r2SCAN meta-GGA gives the (001) surface plane of Pt8Cu4Pb (I4/mmm) a work function of 4.96 eV.

r2SCAN meta-GGA gives the (103) surface plane of NiGa4 (I4/mmm) (without spin polarization) a work function of 4.37 eV.